HSE06 gives the Ga-N pair (Ga_Ge–N_Ge) in Ge (at the measured lattice, charge -1, spin 1/2, about C3v symmetry, nucleus: Ge with 4 Ge at 2.44 to 2.50 Å, 2.5 Å from the atom with the most spin, mean of 6 alike) (remark: the cell is far too small for this state; sensitive to the k-mesh; rough, as it's sensitive to the k-mesh; the isotropic part lacks core polarization) a principal HFCC A(⁷³Ge), smallest in magnitude of -12.6 MHz, a ⁷³Ge A-tensor principal component (second largest in magnitude) of -13.3 MHz and a principal ⁷³Ge HFCC of greatest magnitude of -15.0 MHz.